According to r2SCAN, TiWCo5CuAl4 (Pmmm) has a total magnetic moment per atom of 0.22 μB/atom.
At the HSE06 level, orthorhombic MnBSbO (Pmc21) shows a total magnetic moment per atom of 0.00 μB/atom.
According to PBEsol, orthorhombic TaVO4 (Pmn21) has a total magnetic moment per atom of 0.32 μB/atom.
At the SCAN level, tetragonal TiNiCo2 (P4/mmm) (remark: doubtful: it relaxed to a cell whose proportions differ from the given one's by over 8%) shows a total magnetic moment per atom of 0.47 μB/atom.
At the PBEsol level, cubic Co2FeSi (Fm-3m) shows a total magnetic moment per atom of 1.31 μB/atom. Experiment gives Co2FeSi (Fm-3m) a saturation moment per atom of 1.5 μB (L2_1, 5 K, bulk, prepared at 1000 C).
According to r2SCAN, Ba2FeF6 (I4/mmm) has a total magnetic moment per atom of 0.44 μB/atom.
At the PBEsol level, tetragonal C12H36Br2P4Tc (I-42m) (at 1 GPa) shows a total magnetic moment per atom of 0.02 μB/atom.
According to LDA, Fe3Co4Pt3 (P3m1) has a total magnetic moment per atom of 1.51 μB/atom.
According to TM, beta-O (+2% biaxial strain in the (0001) plane) has a total magnetic moment per atom of 1.00 μB/atom.
According to r2SCAN, VPd3 (Pm-3m) (spins up-up-down-down) has a total magnetic moment per atom of 0.00 μB/atom.
According to AM05, FeRu4In5 (P4/mmm) has a total magnetic moment per atom of 0.23 μB/atom.
At the rVV10 level, tetragonal Ru2Co2Ag (I4mm) (remark: doubtful) shows a total magnetic moment per atom of 0.21 μB/atom.
At the PBEsol level, tetragonal UCo5Si3 (P4/mmm) (remark: doubtful) shows a total magnetic moment per atom of 0.16 μB/atom.
At the PBEsol level, monoclinic Cr3WTi2C6 (C2/m) (-4.5% uniaxial strain along [010], other dimensions held) shows a total magnetic moment per atom of 0.00 μB/atom.
According to r2SCAN, hexagonal NbCrPt6 (P-6m2) (remark: doubtful: two programs disagree under PBEsol) has a total magnetic moment per atom of 0.43 μB/atom.
At the HSE06 level, trigonal Rb2MoF6 (P-3m1) shows a total magnetic moment per atom of 0.22 μB/atom.